Relaxed structures from a DFT study of an ordered monolayer of the phosphonic acid C6H2F5O3P (R-PO(OH)2 → RPO3H* + H*, R = pentafluorophenyl, H* on a surface anion) on bare α-Al2O3(0001)

They can include metastable forms, forms that only their symmetry keeps from distorting, and reference structures, such as a clean host or a free molecule. Many lattices were held, and may come from another functional. Learned potentials proposed many of the starting structures, and made any amorphous part.

A slab (24 Al, 12 C, 10 F, 4 H, 42 O and 2 P atoms), relaxed in rev-vdW-DF2 with the first 15 atoms held:
94
Lattice="1.7966 12.4468 0 -4.4914 1.5559 0 0 0 36" pbc="T T F"
Al -4.49 1.556 1
Al -0.897 4.668 1
Al -1.796 9.335 1
O -1.574 0.59 1.137
O -3.192 2.625 1.137
O -0.621 3.009 1.137
O -2.472 5.258 1.137
O 0.401 5.737 1.137
O -1.519 7.677 1.137
O 1.121 8.369 1.137
O -0.498 10.404 1.137
O -2.417 12.344 1.137
Al -3.592 4.149 2.002
Al 0.001 7.261 2.002
Al -0.897 11.929 2.002
Al -1.795 2.077 2.301
Al -2.694 6.741 2.299
Al 0.9 9.854 2.297
O -0.217 1.628 3.298
O -2.194 3.672 3.31
O -3.873 5.605 3.312
O -1.111 6.284 3.297
O -3.093 8.324 3.294
O -0.284 8.713 3.291
O -2.01 10.962 3.296
O 0.504 11.453 3.295
O -1.179 13.384 3.311
Al -0.008 0.013 4.176
Al -0.899 4.671 4.201
Al -1.797 9.327 4.176
Al -3.577 4.166 4.645
Al -0.002 7.248 4.626
Al -0.891 11.938 4.639
O -3.166 9.802 5.449
O -1.368 0.473 5.524
O -3.379 2.52 5.506
O -0.615 3.21 5.509
O -2.265 5.174 5.53
O 0.195 5.63 5.541
O -1.506 7.874 5.5
O -0.671 10.309 5.492
O -2.438 12.555 5.509
Al -1.805 2.091 6.443
Al 0.89 9.79 6.363
Al -2.718 6.769 6.467
Al -0.861 4.623 6.822
Al -1.753 9.34 6.792
Al -2.62 13.969 6.77
O -2.894 8.237 7.624
O -0.21 8.941 7.613
O -2.23 10.925 7.616
H -1.477 11.557 7.612
O -2.909 1.084 7.656
O -0.413 1.506 7.741
O -2.036 3.565 7.662
O -3.81 5.754 7.693
O -1.212 6.24 7.813
O 0.609 11.484 7.847
Al -3.558 4.134 8.316
Al 0.175 7.394 8.295
H 1.022 10.89 8.514
H -1.748 6.147 8.66
Al -1.657 0.692 8.88
O -3.647 3.715 10.058
O 0.199 7.339 10.054
O 1.355 12.411 10.067
O -2.426 1.492 10.315
O -2.034 6.248 10.477
P -3.713 2.27 10.607
H -3.425 6.491 10.942
P -0.626 6.433 10.993
O 0.065 5.057 11.181
F -2.979 9.931 12.132
C -3.876 2.402 12.401
F -1.756 3.474 12.498
F 0.287 12.163 12.548
C -0.591 7.301 12.593
C 0.441 8.19 12.936
C -0.493 0.388 13.128
C -2.867 3.042 13.131
F -2.613 6.259 13.326
C -1.603 7.133 13.545
C 0.437 8.908 14.13
F -3.036 11.301 14.423
C -0.603 0.598 14.503
C -2.949 3.251 14.503
C -1.633 7.844 14.743
C -0.609 8.744 15.035
C -4.078 2.81 15.193
F -1.945 3.861 15.167
F 0.105 12.605 15.17
F -2.642 7.666 15.62
F -0.621 9.429 16.188
F -4.179 3.005 16.517

A slab (24 Al, 12 C, 10 F, 4 H, 42 O and 2 P atoms), relaxed in rev-vdW-DF2 with the first 15 atoms held:
94
Lattice="1.7966 12.4468 0 -4.4914 1.5559 0 0 0 36" pbc="T T F"
Al -4.49 1.556 1
Al -0.897 4.668 1
Al -1.796 9.335 1
O -1.574 0.59 1.137
O -3.192 2.625 1.137
O -0.621 3.009 1.137
O -2.472 5.258 1.137
O 0.401 5.737 1.137
O -1.519 7.677 1.137
O 1.121 8.369 1.137
O -0.498 10.404 1.137
O -2.417 12.344 1.137
Al -3.592 4.149 2.002
Al 0.001 7.261 2.002
Al -0.897 11.929 2.002
Al -1.797 2.075 2.299
Al -2.695 6.742 2.294
Al 0.901 9.855 2.304
O -0.224 1.62 3.301
O -2.197 3.665 3.279
O -3.883 5.597 3.283
O -1.116 6.299 3.289
O -3.087 8.347 3.3
O -0.271 8.725 3.311
O -2.006 10.957 3.314
O 0.498 11.44 3.313
O -1.182 13.373 3.307
Al -0.907 4.667 4.15
Al -1.79 9.342 4.196
Al 1.796 12.442 4.191
Al -3.613 4.141 4.634
Al 0.02 7.264 4.632
Al -0.902 11.942 4.66
O -1.367 0.474 5.514
O -3.358 2.517 5.477
O -0.642 3.238 5.513
O -2.307 5.14 5.458
O 0.234 5.611 5.452
O -1.5 7.922 5.473
O -3.159 9.835 5.536
O -2.437 12.54 5.535
O -0.698 10.318 5.583
Al -2.671 6.759 6.379
Al 0.876 9.845 6.416
Al -1.786 2.05 6.484
Al -0.947 4.674 6.712
Al -4.453 1.669 6.787
Al -1.737 9.278 6.847
O -1.31 6.222 7.488
O -2.955 1.126 7.589
O -0.369 1.644 7.671
O -2.128 3.588 7.73
O -3.862 5.772 7.675
O -2.941 8.223 7.658
O -0.182 8.835 7.749
O 0.618 11.364 7.732
O -2.055 10.889 7.887
Al -0.049 7.117 8.256
H -3.604 6.374 8.417
H -1.595 3.28 8.521
H 1.147 11.063 8.534
H -2.68 10.647 8.606
Al -0.85 12.254 8.654
Al -3.741 4.111 8.822
O -0.553 3.56 9.847
O -0.139 6.16 9.823
O -2.306 12.568 9.812
O -2.494 5.111 9.897
O -3.693 2.666 10.045
O 0.241 12.523 10.07
P -1.029 4.96 10.293
P 1.726 12.377 10.432
F -2.015 7.184 11.987
C -0.888 5.083 12.097
C -2.711 13.736 12.229
F -0.367 11.108 12.309
F -2.314 2.223 12.381
F 0.319 3.035 12.423
C -1.41 6.22 12.724
C -0.261 4.148 12.924
C 0.719 11.608 12.944
C -3.411 1.722 12.984
C -1.343 6.416 14.099
C -0.187 4.315 14.306
C 0.72 11.521 14.334
C -3.385 1.642 14.374
F -1.871 7.524 14.665
C -0.733 5.45 14.899
F -0.334 10.988 14.985
F -2.305 2.073 15.062
F 0.425 3.383 15.072
C -2.675 13.547 15.056
F -0.666 5.619 16.229
F -2.661 13.465 16.394

A slab (24 Al, 12 C, 10 F, 4 H, 42 O and 2 P atoms), relaxed in rev-vdW-DF2 with the first 15 atoms held:
94
Lattice="1.7966 12.4468 0 -4.4914 1.5559 0 0 0 36" pbc="T T F"
Al -4.49 1.556 1
Al -0.897 4.668 1
Al -1.796 9.335 1
O -1.574 0.59 1.137
O -3.192 2.625 1.137
O -0.621 3.009 1.137
O -2.472 5.258 1.137
O 0.401 5.737 1.137
O -1.519 7.677 1.137
O 1.121 8.369 1.137
O -0.498 10.404 1.137
O -2.417 12.344 1.137
Al -3.592 4.149 2.002
Al 0.001 7.261 2.002
Al -0.897 11.929 2.002
Al -1.799 2.075 2.293
Al -2.692 6.746 2.3
Al 0.9 9.85 2.307
O -0.227 1.626 3.291
O -2.197 3.664 3.295
O -3.883 5.599 3.29
O -1.109 6.289 3.297
O -3.083 8.337 3.31
O -0.27 8.714 3.302
O -2.011 10.955 3.313
O 0.493 11.449 3.295
O -1.183 13.38 3.302
Al -0.903 4.67 4.175
Al -1.773 9.336 4.221
Al 1.782 12.444 4.152
Al -3.605 4.161 4.62
Al 0.027 7.256 4.638
Al -0.915 11.92 4.662
O -1.392 0.494 5.52
O -3.413 2.529 5.472
O -0.618 3.22 5.521
O -2.299 5.154 5.469
O 0.239 5.587 5.504
O -1.489 7.912 5.482
O -3.17 9.806 5.536
O -0.676 10.303 5.539
O -2.463 12.552 5.499
Al -1.854 2.109 6.413
Al -2.623 6.788 6.369
Al 0.883 9.796 6.482
Al -2.681 13.994 6.709
Al -0.933 4.644 6.775
Al -1.805 9.378 6.906
O -2.957 1.14 7.587
O -2.051 3.529 7.625
O -1.316 6.202 7.555
O -0.352 1.583 7.715
O -2.991 8.18 7.684
O -0.269 8.889 7.724
O -2.162 10.958 7.738
O 0.575 11.371 7.716
O 0.559 4.116 7.879
Al -0.07 7.23 8.224
H -1.005 1.417 8.441
H -3.578 6.367 8.479
H 1.042 10.96 8.496
Al -1.042 12.118 8.536
Al -3.363 4.018 8.636
O -2.312 12.674 9.85
O -2.5 5.135 9.928
O 0.222 12.673 9.893
O -3.755 2.835 10.03
O -0.375 6.72 9.976
P 1.68 12.479 10.353
P -1.359 5.786 10.67
F -1.994 8.814 10.88
O -0.451 4.654 11.322
H -0.933 3.837 11.576
C -2.388 8.087 11.944
C -2.093 6.72 12.038
F -1.319 2.046 12.202
C 1.684 12.429 12.168
F -1.554 11.947 12.363
F 1.003 8.478 12.776
C -0.699 1.031 12.879
C -3.146 8.738 12.917
C -2.211 12.977 12.933
C -2.581 6.046 13.162
F -2.41 4.7 13.284
C 0.897 6.479 14.033
C -3.303 6.679 14.166
C -0.715 1.1 14.265
C -2.229 13.006 14.329
F -1.306 2.133 14.9
C -0.129 0.068 14.999
F 0.159 7.106 14.968
F -1.64 12.016 15.034
F -3.759 5.989 15.229
F -0.136 0.107 16.34

A slab (24 Al, 12 C, 10 F, 4 H, 42 O and 2 P atoms), relaxed in rev-vdW-DF2 with the first 15 atoms held:
94
Lattice="1.7966 12.4468 0 -4.4914 1.5559 0 0 0 36" pbc="T T F"
Al -4.49 1.556 1
Al -0.897 4.668 1
Al -1.796 9.335 1
O -1.574 0.59 1.137
O -3.192 2.625 1.137
O -0.621 3.009 1.137
O -2.472 5.258 1.137
O 0.401 5.737 1.137
O -1.519 7.677 1.137
O 1.121 8.369 1.137
O -0.498 10.404 1.137
O -2.417 12.344 1.137
Al -3.592 4.149 2.002
Al 0.001 7.261 2.002
Al -0.897 11.929 2.002
Al -1.796 2.078 2.294
Al -2.694 6.738 2.311
Al 0.901 9.853 2.295
O -0.217 1.632 3.28
O -2.192 3.681 3.295
O -3.871 5.613 3.314
O -1.109 6.293 3.313
O -3.094 8.333 3.327
O -0.276 8.713 3.327
O -2.012 10.941 3.291
O 0.498 11.435 3.285
O -1.187 13.377 3.272
Al -0.002 0.014 4.154
Al -0.902 4.666 4.201
Al -1.802 9.331 4.206
Al -3.583 4.147 4.646
Al -0.893 11.941 4.603
Al 0.002 7.256 4.659
O -3.349 2.494 5.449
O -2.418 12.517 5.448
O 0.422 12.904 5.442
O -0.625 3.223 5.492
O -2.274 5.163 5.538
O -1.507 7.878 5.546
O -0.733 10.311 5.526
O 0.201 5.642 5.573
O -3.151 9.836 5.553
Al 0.841 9.894 6.322
Al -1.792 2.048 6.472
Al -2.725 6.739 6.488
Al -2.643 13.963 6.721
Al -0.881 4.576 6.818
Al -1.718 9.314 6.87
O -0.405 1.482 7.548
O -2.943 1.091 7.591
O -0.115 8.873 7.646
O 0.764 11.243 7.597
O -2.049 3.553 7.717
O -3.832 5.724 7.721
O -2.851 8.209 7.705
O -1.233 6.188 7.795
O -1.881 10.862 8.107
Al -3.654 4.032 8.233
Al 0.146 7.286 8.3
Al -0.534 12.117 8.341
H -2.745 11.122 8.501
H -1.758 6 8.637
O 0.142 12.704 9.919
O -4.027 3.421 9.977
O 0.09 7.149 10.079
O -2.025 5.775 10.339
P -0.829 1.317 10.639
H -2.497 2.824 10.579
H -3.385 6.239 10.833
P -0.679 6.135 10.949
F -2.546 12.497 10.909
O -1.724 2.498 11.128
O 0.188 4.885 11.268
C -0.231 0.515 12.143
C -2.444 13.203 12.061
F 0.592 8.701 12.266
C -0.948 6.888 12.578
C -0.3 8.041 13.037
F -1.319 11.327 12.995
F -2.416 5.094 13.131
C -1.807 12.577 13.126
C -0.077 1.169 13.373
C -1.822 6.257 13.474
F -0.529 2.426 13.557
C -0.52 8.551 14.317
C -1.657 13.261 14.331
C -3.947 2.111 14.461
C -2.095 6.772 14.738
F 0.157 9.637 14.746
C -1.437 7.928 15.161
F -1.033 12.668 15.363
F -3.815 2.765 15.628
F -2.968 6.156 15.559
F -1.676 8.429 16.384

A slab (16 Al, 6 C, 5 F, 2 H, 27 O and 1 P atoms), relaxed in rev-vdW-DF2 with the first 10 atoms held:
57
Lattice="2.6948 7.7793 0 -4.4914 1.5559 0 0 0 36" pbc="T T F"
Al -4.49 1.556 1
Al -0.897 4.668 1
O -1.574 0.59 1.137
O -3.192 2.625 1.137
O -0.621 3.009 1.137
O -2.472 5.258 1.137
O 0.401 5.737 1.137
O -1.519 7.677 1.137
Al -3.592 4.149 2.002
Al 0.001 7.261 2.002
Al -1.796 2.076 2.298
Al -2.692 6.743 2.3
O -0.218 1.621 3.295
O -2.192 3.665 3.292
O 0.616 4.05 3.295
O -1.11 6.296 3.305
O 1.401 6.782 3.302
O -0.281 8.713 3.315
Al -0.01 0.005 4.185
Al -0.895 4.667 4.187
Al -3.587 4.145 4.62
Al 0.007 7.276 4.653
O -1.363 0.481 5.533
O -3.374 2.514 5.496
O -0.599 3.225 5.492
O -2.269 5.144 5.46
O 0.226 5.651 5.523
O -1.544 7.89 5.529
Al -1.79 2.117 6.432
Al -2.711 6.675 6.389
Al -4.401 1.539 6.784
Al -0.871 4.691 6.825
O -2.036 3.589 7.622
O -1.339 6.284 7.64
H -0.592 6.924 7.625
O -2.887 1.103 7.662
O -0.382 1.552 7.734
O 0.667 4.266 7.657
O 1.53 6.866 7.913
Al -3.53 4.214 8.271
H 1.954 6.258 8.559
Al -1.62 0.761 8.888
O -3.587 3.875 10.03
O 2.303 7.902 10.129
O -2.372 1.642 10.285
P -3.641 2.435 10.599
F -1.533 3.673 12.284
C -3.678 2.637 12.394
F 1.356 7.845 12.721
C -2.593 3.266 13.018
C -0.247 0.683 13.217
C -2.551 3.492 14.39
C -0.23 0.909 14.593
F -1.482 4.086 14.958
C -3.626 3.091 15.182
F -1.274 0.53 15.359
F -3.602 3.302 16.507

A slab (16 Al, 6 C, 5 F, 2 H, 27 O and 1 P atoms), relaxed in rev-vdW-DF2 with the first 10 atoms held:
57
Lattice="2.6948 7.7793 0 -4.4914 1.5559 0 0 0 36" pbc="T T F"
Al -4.49 1.556 1
Al -0.897 4.668 1
O -1.574 0.59 1.137
O -3.192 2.625 1.137
O -0.621 3.009 1.137
O -2.472 5.258 1.137
O 0.401 5.737 1.137
O -1.519 7.677 1.137
Al -3.592 4.149 2.002
Al 0.001 7.261 2.002
Al -1.794 2.075 2.298
Al 1.797 5.187 2.3
O -0.216 1.623 3.299
O -2.19 3.672 3.301
O 0.616 4.043 3.306
O -1.121 6.29 3.302
O 1.4 6.777 3.29
O -0.276 8.716 3.301
Al -0.898 4.676 4.202
Al -1.796 9.325 4.177
Al 0.902 2.613 4.626
Al 0.003 7.244 4.644
O -3.38 2.544 5.503
O -0.637 3.219 5.51
O -2.281 5.122 5.54
O 0.225 5.623 5.49
O -1.504 7.905 5.501
O 1.335 8.242 5.487
Al -1.803 2.037 6.306
Al -2.685 6.759 6.47
Al -4.438 1.553 6.811
Al -0.878 4.672 6.837
O 0.671 4.278 7.624
O -2.891 1.178 7.653
O -0.383 1.61 7.678
O -1.294 6.227 7.668
O 1.558 6.709 7.657
H -0.515 6.825 7.756
O -1.987 3.528 7.906
Al 0.937 2.723 8.255
H 1.775 6.399 8.556
Al -1.804 1.709 8.923
O 0.421 2.723 9.994
O -0.849 0.581 10.095
O -2.796 2.152 10.378
P 0.376 1.309 10.651
C 0.247 1.558 12.43
F -2.135 4.228 12.383
F 0.822 8.242 12.69
C -3.221 3.819 13.078
C -0.845 1.158 13.212
C -3.272 4.131 14.433
C -0.92 1.468 14.57
F -2.263 4.801 15.025
C 0.11 2.179 15.181
F -1.99 1.082 15.297
F 0.039 2.479 16.486

A slab (40 Al, 12 C, 10 F, 4 H, 66 O and 2 P atoms), relaxed in rev-vdW-DF2 with the first 25 atoms held:
134
Lattice="-9.881 7.7793 0 -2.6948 -7.7793 0 0 0 36" pbc="T T F"
Al -2.694 -7.779 1
Al -3.592 -3.111 1
Al -8.084 -1.556 1
Al -4.49 1.556 1
Al -8.982 3.112 1
O -5.887 -5.154 1.137
O -3.316 -4.77 1.137
O -7.807 -3.214 1.137
O -5.167 -2.522 1.137
O -2.294 -2.043 1.137
O -9.658 -0.966 1.137
O -6.786 -0.487 1.137
O -4.214 -0.102 1.137
O -1.574 0.59 1.137
O -11.277 1.069 1.137
O -8.705 1.453 1.137
O -6.065 2.146 1.137
O -10.557 3.702 1.137
O -7.684 4.181 1.137
O -9.604 6.121 1.137
Al -1.796 -5.186 2.002
Al -6.287 -3.63 2.002
Al -2.694 -0.518 2.002
Al -7.185 1.038 2.002
Al -8.084 5.705 2.002
Al -4.491 -5.705 2.299
Al -5.389 -1.033 2.297
Al -9.882 0.523 2.295
Al -6.286 3.63 2.298
Al -10.775 5.18 2.302
O -2.919 -6.151 3.29
O -4.887 -4.102 3.325
O -2.08 -3.736 3.339
O -6.554 -2.174 3.299
O -3.817 -1.506 3.323
O -1.306 -1.026 3.281
O -11.063 -0.629 3.268
O -8.306 0.09 3.27
O -5.779 0.573 3.292
O -2.985 0.93 3.29
O -10.276 2.125 3.31
O -7.466 2.503 3.315
O -4.702 3.18 3.3
O -9.187 4.718 3.309
O -6.685 5.212 3.294
Al -8.092 -1.528 4.144
Al -9.871 7.762 4.141
Al -3.596 -3.126 4.242
Al -4.488 1.564 4.193
Al -8.986 3.112 4.219
Al -6.271 -3.616 4.643
Al -2.715 -0.556 4.613
Al -7.191 1.081 4.626
Al -11.673 2.592 4.657
Al -8.068 5.691 4.651
O -9.461 -1.061 5.431
O -6.989 -0.566 5.403
O -1.38 0.413 5.398
O -11.449 0.948 5.445
O -7.797 -2.984 5.456
O -4.207 0.107 5.5
O -8.68 1.707 5.539
O -5.877 2.061 5.531
O -3.359 2.529 5.506
O -9.603 6.28 5.457
O -3.36 -4.551 5.556
O -4.956 -2.624 5.626
O -2.531 -2.167 5.572
O -10.356 3.623 5.556
O -7.867 4.052 5.604
Al -4.477 -5.854 6.288
Al -5.489 -0.96 6.327
Al -0.946 -2.587 6.419
Al -6.209 3.689 6.422
Al -9.861 0.541 6.486
Al -8.145 -1.557 6.722
Al -9.811 7.717 6.714
Al -4.474 1.58 6.848
Al -8.954 3.098 6.878
Al -3.558 -3.118 6.955
O -3.152 -6.263 7.506
O -6.531 -1.909 7.541
O -1.081 -1.173 7.554
O -10.992 -0.418 7.557
O -8.466 -0.027 7.563
O -2.907 1.19 7.636
O -6.566 5.09 7.638
O -5.564 0.401 7.656
O -10.108 2.025 7.678
O -4.898 3.129 7.686
O -2.028 -3.687 7.773
O -7.457 2.472 8.01
O -9.157 4.654 7.994
O -4.854 -3.97 8.124
O -3.701 -1.506 8.073
Al -11.703 2.36 8.27
Al -6.6 -3.41 8.399
Al -2.321 -0.29 8.375
Al -7.13 0.661 8.385
H -4.611 -4.822 8.552
H -4.534 -1.342 8.566
H -7.075 3.153 8.604
H -9.913 4.623 8.621
Al -7.863 6.028 8.6
O -1.544 0.092 9.949
O -11.939 1.498 9.877
O -9.174 6.659 9.909
O -7.049 -2.773 10.02
O -9.338 -1.593 9.996
O -7.187 -0.184 9.982
P -2.716 -7.625 10.306
P -7.874 -1.508 10.409
F -3.961 -5.469 11.951
C -2.711 -7.498 12.12
F -6.154 4.07 12.116
C -7.889 -1.526 12.216
F -6.97 0.673 12.539
F -8.654 6.043 12.524
C -3.334 -6.394 12.716
C -8.414 -2.66 12.852
C -7.489 -0.468 13.042
C -9.276 7.151 12.983
C -3.342 -6.189 14.091
C -8.537 -2.755 14.233
C -7.606 -0.538 14.431
C -11.961 -0.443 14.366
F -3.952 -5.111 14.625
F -6.362 3.923 14.805
C -2.705 -7.11 14.923
C -8.129 -1.683 15.027
F -7.213 0.496 15.2
F -8.654 6.44 15.17
F -2.704 -6.929 16.254
F -8.248 -1.752 16.362

A slab (40 Al, 12 C, 10 F, 4 H, 66 O and 2 P atoms), relaxed in rev-vdW-DF2 with the first 25 atoms held:
134
Lattice="-9.881 7.7793 0 -2.6948 -7.7793 0 0 0 36" pbc="T T F"
Al -2.694 -7.779 1
Al -3.592 -3.111 1
Al -8.084 -1.556 1
Al -4.49 1.556 1
Al -8.982 3.112 1
O -5.887 -5.154 1.137
O -3.316 -4.77 1.137
O -7.807 -3.214 1.137
O -5.167 -2.522 1.137
O -2.294 -2.043 1.137
O -9.658 -0.966 1.137
O -6.786 -0.487 1.137
O -4.214 -0.102 1.137
O -1.574 0.59 1.137
O -11.277 1.069 1.137
O -8.705 1.453 1.137
O -6.065 2.146 1.137
O -10.557 3.702 1.137
O -7.684 4.181 1.137
O -9.604 6.121 1.137
Al -1.796 -5.186 2.002
Al -6.287 -3.63 2.002
Al -2.694 -0.518 2.002
Al -7.185 1.038 2.002
Al -8.084 5.705 2.002
Al -4.486 -5.701 2.292
Al -5.388 -1.041 2.293
Al -9.878 0.515 2.308
Al -6.294 3.635 2.298
Al -10.777 5.185 2.302
O -2.913 -6.166 3.315
O -4.885 -4.097 3.285
O -2.083 -3.735 3.291
O -6.577 -2.166 3.32
O -3.802 -1.493 3.288
O -1.285 -0.988 3.317
O -11.055 -0.62 3.342
O -8.291 0.051 3.322
O -5.794 0.54 3.289
O -2.958 0.939 3.281
O -10.282 2.093 3.292
O -7.477 2.482 3.279
O -4.72 3.199 3.271
O -9.202 4.741 3.299
O -6.685 5.232 3.323
Al -4.5 1.572 4.115
Al -3.59 -3.105 4.188
Al -8.096 -1.559 4.237
Al -12.569 -0.003 4.239
Al -8.978 3.103 4.168
Al -1.809 -5.194 4.62
Al -6.307 -3.595 4.618
Al -2.65 -0.517 4.624
Al -7.184 1.021 4.647
Al -8.086 5.7 4.676
O -4.182 0.124 5.401
O -5.88 2.038 5.436
O -3.402 2.539 5.392
O -10.36 3.546 5.433
O -3.325 -4.564 5.489
O -4.983 -2.631 5.505
O -2.463 -2.142 5.498
O -8.704 1.612 5.494
O -7.849 4.048 5.478
O -7.785 -2.977 5.565
O -9.448 -1.043 5.576
O -6.964 -0.631 5.615
O -1.36 0.5 5.592
O -11.522 0.975 5.566
O -9.638 6.352 5.556
Al -4.589 -5.638 6.311
Al -5.265 -1.005 6.331
Al -9.966 0.538 6.41
Al -10.772 5.085 6.376
Al -6.291 3.642 6.519
Al -4.502 1.549 6.657
Al -3.576 -3.128 6.846
Al -8.93 3.057 6.764
Al -8.04 -1.599 6.915
Al -12.557 0.016 6.951
O -5.569 0.361 7.542
O -2.932 1.187 7.516
O -9.414 4.631 7.533
O -2.021 -3.527 7.607
O -4.017 -1.576 7.643
O -10.04 1.919 7.624
O -4.909 3.021 7.571
O -4.692 -4.293 7.66
O -10.985 -0.519 7.723
O -7.433 2.668 7.658
O -6.536 5.132 7.712
O -1.262 -0.892 7.971
O -2.783 -6.176 8.115
O -6.587 -2.272 8.072
O -8.161 -0.036 8.097
Al -2.992 -0.344 8.343
Al -8.132 5.56 8.282
Al -6.265 -4.072 8.407
Al -6.807 1.239 8.392
Al -11.288 2.836 8.42
H -3.633 -5.973 8.559
H -6.034 -1.632 8.57
H -8.978 0.023 8.64
H -1.002 -1.368 8.884
O -3.634 0.269 9.92
O -5.939 1.446 9.961
O -3.753 2.842 9.991
O -10.571 3.368 9.977
O -8.556 5.078 9.972
O -1.067 -1.888 10.229
P -4.444 1.509 10.372
P -9.999 4.74 10.469
F -8.205 2.702 11.728
F -5.437 -0.772 11.953
C -4.474 1.402 12.171
C -9.743 4.454 12.247
F -6.254 -4.199 12.607
C -4.975 0.224 12.744
C -8.842 3.462 12.651
F -1.371 -1.611 12.982
C -4.042 2.401 13.052
C -10.363 5.192 13.26
C -8.554 3.213 13.988
C -5.033 0.027 14.118
F -7.669 2.252 14.338
C -4.091 2.227 14.435
F -5.525 -1.117 14.63
C -10.095 4.958 14.61
C -4.585 1.037 14.969
C -9.186 3.968 14.976
F -6.363 -4.575 15.26
F -0.827 -2.091 15.564
F -4.633 0.866 16.299
F -8.921 3.739 16.274
